crystal  case  functional  remark  stable charge with the Fermi level at the VBM of 4H-SiC [e]  stable charge with the Fermi level at the CBM of 4H-SiC [e]
Si_C near the 4H-SiC(1-100)/SiO2 interface  on the 4H-SiC side, 0.7 Å from interface 1, site with 4 Si nearest neighbors  TASK  one site in one model; shallow levels aren't counted; includes a wider rearrangement of the stack; a charge may be bound only by the small cell  2  0.00